Computed values

formula	case	theory	remark	ΔE(free molecule + empty glass → pre-reaction complex) [eV]
WO3 in the amorphous state	reaction W-O + NH3 → W-NH2 + H-O of one molecule with one W-O bond, for one 1.94 Å W–O bond chosen for its low-energy transition state, attacked W coordinated by 5 O, leaving O by 2 W, W–O–W angle 105°	rev-vdW-DF2 on r²SCAN+rVV10 geometries	not checked against measurements; a learned potential made the glass; other bonds change too; its cells are open ones, with large voids; the search is unsure in glasses with a metal; counted from a lower form of the glass	-1.67
borophosphosilicate glass with a 3:2:14 molar ratio of boron to phosphorus to silicon (model composition Si28B6P4O75)	reaction P=O + H2 → P(H)-OH of one molecule with one P=O bond, at one 1.46 Å bond picked for a low transition state, with the attacked P bonded to O at 1.46, O at 1.56, O at 1.57 and O at 1.58 Å, and the double bond's O to 1 P	PBE0-D3(BJ) on r²SCAN+rVV10 geometries	not checked against measurements; the glass is a bond-switching model	0.18
amorphous InGaZnO4	reaction Zn-O + H2S → Zn-SH + H-O of one molecule with one Zn-O bond, at one 1.92 Å bond picked as typical, with the attacked Zn bonded to 4 O, and the leaving O to 1 Ga, 1 Zn and 1 In at angles of 110° and 113° to the bond	PBE0-D3(BJ) on r²SCAN+rVV10 geometries	not checked against measurements; a learned potential made the glass; other bonds change too; the search is unsure in glasses with a metal	3.70
GeSe2 in the amorphous state	reaction Ge-Se + HCl → Ge-Cl + H-Se of one molecule with one Ge-Se bond, for one 2.5 Å Ge–Se bond chosen for its low-energy transition state, attacked Ge coordinated by 3 Se, leaving Se by 2 Ge, Ge–Se–Ge angle 93°	r²SCAN+rVV10	not checked against measurements; a learned potential made the glass	-0.42
ZnSnO3 in the amorphous state	reaction Sn-O + H2 → Sn-H + H-O of one molecule with one Sn-O bond, at one 1.96 Å bond selected for low product energy, attacked Sn coordinated by 5 O, leaving O by 1 Sn and 2 Zn, its other bonds at 110° and 112° to the breaking bond	r²SCAN+rVV10	not checked against measurements; a learned potential made the glass; the search is unsure in glasses with a metal	0.60
amorphous Al3O3N	reaction Al-O + HCl → Al-Cl + H-O of one molecule with one Al-O bond, at one 1.76 Å bond picked as typical, with the attacked Al bonded to 2 O and 2 N, and the leaving O to 3 Al at angles of 93° and 137° to the bond	r²SCAN on r²SCAN+rVV10 geometries	not checked against measurements; a learned potential made the glass; the search is unsure in glasses with a metal	3.92
MgSiO3 in the amorphous state	reaction Mg-O + H2 → Mg-H + H-O of one molecule with one Mg-O bond, reacting bond 2.02 Å, picked for a low product, attacked Mg CN(O) = 5, leaving O CN = 1 Si + 2 Mg, angles to the bond 91°/137°	r²SCAN on r²SCAN+rVV10 geometries	not checked against measurements; a learned potential made the glass; other bonds change too; the search is unsure in glasses with a metal; counted from a lower form of the glass	0.12
La2Si2O7 in the amorphous state	reaction La-O + NH3 → La-NH2 + H-O of one molecule with one La-O bond, for one 2.43 Å bond chosen as representative, with 8 O around the La under attack and 1 Si plus 2 La around the leaving O, at 108° and 157° to the bond	PBE0-D3(BJ) on r²SCAN+rVV10 geometries	not checked against measurements; a learned potential made the glass; other bonds change too; the search is unsure in glasses with a metal; includes a lasting rearrangement of the glass	0.93
Si40O70 model of amorphous SiOₓ with x = 1.75	reaction Si-Si + HBr → Si-Br + H-Si of one molecule with one Si-Si bond, one scissile bond of 2.32 Å chosen for a low-energy transition state, 3 O and 1 Si around the attacked Si, 3 O and 1 Si around the leaving Si at 104°, 114° and 115° to the scissile bond	PBE0-D3(BJ) on r²SCAN+rVV10 geometries	not checked against measurements; the glass is a bond-switching model	-0.43
amorphous As2Se3	reaction As-Se + H2 → As-H + H-Se of one molecule with one As-Se bond, at one 2.44 Å bond picked for a low transition state, with the attacked As bonded to 3 Se, and the leaving Se to 2 As at an angle of 84° to the bond	r²SCAN on r²SCAN+rVV10 geometries	not checked against measurements; a learned potential made the glass	0.33
amorphous SiOCN with 11% H (modelled as Si40O40N18C10H14)	reaction Si-N + HBr → Si-Br + H-N of one molecule with one Si-N bond, at one 1.73 Å bond picked as typical, with the attacked Si bonded to 3 O and 1 N, and the leaving N to 3 Si at angles of 115° and 122° to the bond	r²SCAN on r²SCAN+rVV10 geometries	not checked against measurements; the glass is a bond-switching model	-0.14
MgAl2O4 in the amorphous state	reaction Al-O + HF → Al-F + H-O of one molecule with one Al-O bond, at one 1.84 Å bond between the attacked Al (bonded to 5 O) and the leaving O (bonded to 2 Al and 1 Mg, at 94° and 141° to the bond), selected for its low transition state	rev-vdW-DF2 on r²SCAN+rVV10 geometries	not checked against measurements; a learned potential made the glass; the search is unsure in glasses with a metal	-0.45
normal-density amorphous SiO2 generated by bond switching	reaction Si-O + HBr → Si-Br + H-O of one molecule with one Si-O bond, one bond chosen as representative, 1.6 Å long, coordination 4 O at the attacked Si and 2 Si at the leaving O, angle at that O 155°	r²SCAN+rVV10	not checked against measurements; the glass is a bond-switching model	0.43
Zn2SiO4 in the amorphous state	reaction Si-O + NH3 → Si-NH2 + H-O of one molecule with one Si-O bond, one typical bond, r(Si–O) = 1.64 Å, CN(attacked Si) = 4 O, CN(leaving O) = 1 Si + 2 Zn, θ at O = 121°, 125° relative to the bond	r²SCAN+rVV10	not checked against measurements; a learned potential made the glass; other bonds change too; the search is unsure in glasses with a metal	0.81
amorphous sp²-bonded BN	reaction B-N + H2S → B-SH + H-N of one molecule with one B-N bond, at one 1.42 Å bond picked as typical, with the attacked B bonded to 3 N, and the leaving N to 3 B at angles of 102° and 115° to the bond	PBE0-D3(BJ) on r²SCAN+rVV10 geometries	not checked against measurements; the glass is a bond-switching model	-0.06
borosilicate glass with four B to 15 Si (modelled as Si30B8O72)	reaction B-O + HCl → B-Cl + H-O of one molecule with one B-O bond, at one 1.37 Å bond picked for a low product, with the attacked B bonded to 3 O, and the leaving O to 2 B at an angle of 130° to the bond	PBE0-D3(BJ) on r²SCAN+rVV10 geometries	not checked against measurements; the glass is a bond-switching model	-0.43